Computed values

Compound & Space group & Case & Theory & Calculated electronic band gap [eV] & measured \\
\hline
Mg3As2 & Pn-3m & - & WC & 0.5 & Mg3As2 (cubic, Ia-3): band gap = 2.6 eV \\
t-ZrO₂ & - & - & GW (G₀W₀@PBE) & 5.5 & band gap = 5.8 eV (tetragonal) \\
ordered WS₀.₇₅SeTe₀.₂₅ & Cm & -0.8% uniaxial strain along [010] & r²SCAN+rVV10 & 1.0 & - \\
InAlPBi & R3m & -4.5% biaxial strain in the (0001) plane, other dimensions held & PBE & 0.0 & - \\